Calculated properties

According to GAM, a Cd_{Ag} center in Y2RuAgC (P4/mmm) (1 in 6) has a density of electronic states g(E) within roughly 0.4 eV on either side of the Fermi level of 0.495 states/eV per atom.

At the BEEF-vdW level, In2BiO5 (C2/c) (remark: doubtful: the cell's symmetry or starting geometry may have kept it from a lower structure) shows a density of electronic states g(E) within roughly 0.4 eV on either side of the Fermi level of 0.261 states/eV per atom.

According to OFR2, Ti2Pt2S3Se5 (Pm) has a density of electronic states g(E) within roughly 0.4 eV on either side of the Fermi level of 0.234 states/eV per atom.

According to SOGGA11, NbMoO4 (I-4m2) has a density of electronic states g(E) within roughly 0.4 eV on either side of the Fermi level of 0.275 states/eV per atom.

According to HSE06, a Ca_{Ba} center in Ba2Au4Sn3Sb (C222) (1 in 6) has a density of electronic states g(E) within roughly 0.4 eV on either side of the Fermi level of 0.372 states/eV per atom.

At the LDA level, Al substituting for Sn in TiV5Sn2 (P-4m2) (1 in 8) shows a density of electronic states g(E) within roughly 0.4 eV on either side of the Fermi level of 1.446 states/eV per atom.

At the r2SCAN level, TiPdGe (P-62m) (remark: doubtful: the average over energy may be far from the value at the Fermi level itself, and can even change the other way) shows a density of electronic states g(E) within roughly 0.4 eV on either side of the Fermi level of 0.579 states/eV per atom.

At the rVV10 level, a V_{Te} (q = 0) center (site 3 of 3) in ZrMoSeTe3 (P3m1) (24-atom cell) (remark: doubtful: the average over energy may be far from the value at the Fermi level itself, and can even change the other way) shows a density of electronic states g(E) within roughly 0.4 eV on either side of the Fermi level of 0.326 states/eV per atom.

At the HSE06 level, a Mg_{Ni} (q = 0) center in Mg2Ni3B (R-3m) (24-atom cell) shows a density of electronic states g(E) within roughly 0.4 eV on either side of the Fermi level of 0.289 states/eV per atom.

According to r2SCAN, TiAlNb2C4 (P-1) has a density of electronic states g(E) within roughly 0.4 eV on either side of the Fermi level of 0.205 states/eV per atom.

At the MS-PBEl level, LaLuRh5B4 (Fmm2) shows a density of electronic states g(E) within roughly 0.4 eV on either side of the Fermi level of 0.308 states/eV per atom.

At the optB88-vdW level, Ir4ZnSn7 (Fd-3m) (far pair) (remark: doubtful) shows a density of electronic states g(E) within roughly 0.4 eV on either side of the Fermi level of 0.528 states/eV per atom.